Compound, System, Functional, Remark, "Mo 3d5/2 binding energy (referenced to the Fermi level, calibrated to one measured line) [eV]", Mo 3d5/2 BE shift from the substrate signal [eV]
clean Mo(110) surface, "surface Mo atom (bonded to 10 Mo, and to Cl of the adsorbate; level with the adsorbate-free surface's top heavy atom; one of 6 alike) beside intact adsorbed WCl5, coverage 0.89 per nm²", RPBE ΔSCF on r²SCAN+rVV10 geometries, "its lab check passed, but had no case like this; at best metastable, as a reacted form is lower", 227.70, -0.20